Computed values

* CsSi (space group I41/acd), +2.25% biaxial strain in the (100) plane: DFT-PBEsol electron effective mass 0.51 m_e
* Ga2BiSe4 (space group P4/nnc, tetragonal): DFT (LDA) electron effective mass 0.26 m_e